Computed values

monoclinic Bi5As3Te6 (Pm) | PBEsol | mixing energy relative to Bi4Te3 and As4Te3 in the R-3m structure: 41.30 meV/atom